Computed values

Calculations on Ba2ZnF6 in Cmce with r2SCAN yield a frequency of the strongest IR mode of 158 cm^-1, an intensity of the strongest infrared line of 330 km/mol, a ΣI_IR of 2040 km/mol and a largest ωLO among the polar modes of 506 cm^-1.

With r²SCAN+rVV10 and r²SCAN, we obtain for Ba2Mg2Sb3 in C2/m, monoclinic a frequency of the strongest IR mode of 209 cm^-1, an intensity of the strongest infrared line of 304 km/mol, a ΣI_IR of 1599 km/mol and a largest ωLO among the polar modes of 263 cm^-1.

Calculations on FeO24P6Sb3 in R3, rhombohedral with r²SCAN+U and HSE06 yield a frequency of the strongest IR mode of 1016 cm^-1, an intensity of the strongest infrared line of 5825 km/mol, a ΣI_IR of 31204 km/mol and a largest ωLO among the polar modes of 1284 cm^-1.

With r2SCAN, we obtain for BaMgO2 in Cmcm, orthorhombic a frequency of the strongest IR mode of 462 cm^-1, an intensity of the strongest infrared line of 439 km/mol, a ΣI_IR of 2371 km/mol and a largest ωLO among the polar modes of 699 cm^-1.

Calculations on CoO6PdY2 in P21/c, monoclinic with r²SCAN+U and HSE06 yield a frequency of the strongest IR mode of 549 cm^-1, an intensity of the strongest infrared line of 963 km/mol, a ΣI_IR of 6948 km/mol and a largest ωLO among the polar modes of 655 cm^-1.

Calculations on BaCaMgBi2 in Cmc21 with r²SCAN+rVV10 and r²SCAN yield a frequency of the strongest IR mode of 156 cm^-1, an intensity of the strongest infrared line of 295 km/mol, a ΣI_IR of 1072 km/mol and a largest ωLO among the polar modes of 249 cm^-1.

With r²SCAN+rVV10 and r²SCAN, we obtain for Cu3S8Ta2Tl3 in C2, monoclinic a frequency of the strongest IR mode of 406 cm^-1, an intensity of the strongest infrared line of 472 km/mol, a ΣI_IR of 2567 km/mol and a largest ωLO among the polar modes of 440 cm^-1.

Calculations on Ba2MgO3 in C2/c, monoclinic with r2SCAN yield a frequency of the strongest IR mode of 484 cm^-1, an intensity of the strongest infrared line of 489 km/mol, a ΣI_IR of 3706 km/mol and a largest ωLO among the polar modes of 682 cm^-1.

Calculations on chromium(III) borate (CrBO3) in R-3c, rhombohedral with r²SCAN+U and HSE06 yield a frequency of the strongest IR mode of 1231 cm^-1, an intensity of the strongest infrared line of 2778 km/mol, a ΣI_IR of 4637 km/mol and a largest ωLO among the polar modes of 1392 cm^-1.

Calculations on BaMn2O6Sr in P63/mmc, hexagonal with r²SCAN+U and HSE06 yield a frequency of the strongest IR mode of 535 cm^-1, an intensity of the strongest infrared line of 4120 km/mol, a ΣI_IR of 11894 km/mol and a largest ωLO among the polar modes of 773 cm^-1.

With r2SCAN, we obtain for Zn3(VO)2(PO4)4 in Fmm2 a frequency of the strongest IR mode of 903 cm^-1, an intensity of the strongest infrared line of 5236 km/mol, a ΣI_IR of 26331 km/mol and a largest ωLO among the polar modes of 1354 cm^-1.

Calculations on monoclinic SiP2O7 in P21/c with r2SCAN yield a frequency of the strongest IR mode of 1161 cm^-1, an intensity of the strongest infrared line of 878 km/mol, a ΣI_IR of 9404 km/mol and a largest ωLO among the polar modes of 1330 cm^-1.

Calculations on Ga2Mn3O8 in C2/m, monoclinic with r²SCAN+U and HSE06 yield a frequency of the strongest IR mode of 511 cm^-1, an intensity of the strongest infrared line of 2580 km/mol, a ΣI_IR of 10136 km/mol and a largest ωLO among the polar modes of 819 cm^-1.

With r²SCAN+rVV10 and r²SCAN, we obtain for bromine chloride (BrCl) in Cmcm, orthorhombic a frequency of the strongest IR mode of 29 cm^-1, an intensity of the strongest infrared line of 424 km/mol, a ΣI_IR of 707 km/mol and a largest ωLO among the polar modes of 281 cm^-1.

Calculations on Ag2S in Cmcm with r2SCAN yield a frequency of the strongest IR mode of 250 cm^-1, an intensity of the strongest infrared line of 128 km/mol, a ΣI_IR of 350 km/mol and a largest ωLO among the polar modes of 302 cm^-1.

Calculations on In2IrO6 in Pnnm, orthorhombic with r²SCAN and HSE06 yield a frequency of the strongest IR mode of 575 cm^-1, an intensity of the strongest infrared line of 1822 km/mol, a ΣI_IR of 10598 km/mol and a largest ωLO among the polar modes of 749 cm^-1.

Calculations on Ag2NiS4V in P-42m, tetragonal with r²SCAN+U and HSE06 yield a frequency of the strongest IR mode of 415 cm^-1, an intensity of the strongest infrared line of 324 km/mol, a ΣI_IR of 526 km/mol and a largest ωLO among the polar modes of 428 cm^-1.

With r2SCAN, we obtain for O5Se2Ti2Y2 in I4/mmm, tetragonal a frequency of the strongest IR mode of 858 cm^-1, an intensity of the strongest infrared line of 6178 km/mol, a ΣI_IR of 22154 km/mol and a largest ωLO among the polar modes of 1015 cm^-1.

With r2SCAN, we obtain for PbCl2-type ThS2 in Pnma a frequency of the strongest IR mode of 147 cm^-1, an intensity of the strongest infrared line of 578 km/mol, a ΣI_IR of 1928 km/mol and a largest ωLO among the polar modes of 343 cm^-1.

With r2SCAN, we obtain for BeCu2S4Si in I-42m, tetragonal a frequency of the strongest IR mode of 445 cm^-1, an intensity of the strongest infrared line of 2155 km/mol, a ΣI_IR of 3197 km/mol and a largest ωLO among the polar modes of 605 cm^-1.

With r²SCAN+U and HSE06, we obtain for Eu2FeH6 in Fm-3m a frequency of the strongest IR mode of 1473 cm^-1, an intensity of the strongest infrared line of 3456 km/mol, a ΣI_IR of 5705 km/mol and a largest ωLO among the polar modes of 1517 cm^-1.

Calculations on Ba3O6Sb2 in P-1, triclinic with r2SCAN yield a frequency of the strongest IR mode of 604 cm^-1, an intensity of the strongest infrared line of 741 km/mol, a ΣI_IR of 6567 km/mol and a largest ωLO among the polar modes of 699 cm^-1.

Calculations on Ag2AuAlF6 in C2/m with r2SCAN yield a frequency of the strongest IR mode of 601 cm^-1, an intensity of the strongest infrared line of 538 km/mol, a ΣI_IR of 2568 km/mol and a largest ωLO among the polar modes of 667 cm^-1.

With r2SCAN, we obtain for Ga2S2Se2Zn in P1, triclinic a frequency of the strongest IR mode of 313 cm^-1, an intensity of the strongest infrared line of 339 km/mol, a ΣI_IR of 1838 km/mol and a largest ωLO among the polar modes of 378 cm^-1.

With r2SCAN, we obtain for layered perovskite Li2O7SrTa2 in I4/mmm, tetragonal a frequency of the strongest IR mode of 599 cm^-1, an intensity of the strongest infrared line of 4400 km/mol, a ΣI_IR of 16379 km/mol and a largest ωLO among the polar modes of 838 cm^-1.

With r²SCAN+rVV10 and r²SCAN, we obtain for Ag2Ba3S4 in C2/m, monoclinic a frequency of the strongest IR mode of 139 cm^-1, an intensity of the strongest infrared line of 715 km/mol, a ΣI_IR of 2898 km/mol and a largest ωLO among the polar modes of 270 cm^-1.

With r2SCAN, we obtain for Ti3O3N2 in Cm a frequency of the strongest IR mode of 418 cm^-1, an intensity of the strongest infrared line of 6263 km/mol, a ΣI_IR of 19605 km/mol and a largest ωLO among the polar modes of 896 cm^-1.

With r2SCAN, we obtain for ZnSb2O4 in P42/mbc a frequency of the strongest IR mode of 572 cm^-1, an intensity of the strongest infrared line of 1431 km/mol, a ΣI_IR of 4982 km/mol and a largest ωLO among the polar modes of 717 cm^-1.

With r2SCAN, we obtain for rhodium diarsenide (RhAs2) in P21/c, monoclinic a frequency of the strongest IR mode of 236 cm^-1, an intensity of the strongest infrared line of 390 km/mol, a ΣI_IR of 1186 km/mol and a largest ωLO among the polar modes of 298 cm^-1.

With r2SCAN, we obtain for AsFSrZn in P4/nmm, tetragonal a frequency of the strongest IR mode of 150 cm^-1, an intensity of the strongest infrared line of 465 km/mol, a ΣI_IR of 1259 km/mol and a largest ωLO among the polar modes of 373 cm^-1.

Calculations on Co2F6Zn in P-31m, trigonal with r²SCAN+U and HSE06 yield a frequency of the strongest IR mode of 378 cm^-1, an intensity of the strongest infrared line of 868 km/mol, a ΣI_IR of 2015 km/mol and a largest ωLO among the polar modes of 516 cm^-1.

With r2SCAN, we obtain for Ba3PtAl10O20 in C2/m a frequency of the strongest IR mode of 642 cm^-1, an intensity of the strongest infrared line of 1803 km/mol, a ΣI_IR of 22615 km/mol and a largest ωLO among the polar modes of 986 cm^-1.